{"formula": "α-cristobalite SiO2(101) surface with 4.9 single silanol groups per nm²", "case": "band of the antisymmetric Mo-Cl stretch of Cl bonded to Mo (one mode per cell) at the reacting site before the step O-MoCl4* + N2H4 → O-MoCl3(NHNH2)* + HCl (earlier: MoCl5 binds at O-H and loses Cl as HCl), cell area 1.6 nm²", "xc": "r2SCAN+rVV10", "avg. bond length (stretching bonds) [Å]": 2.246, "k_∥ (Cartesian, interatomic, along the bond) [eV/Å²]": 14.7}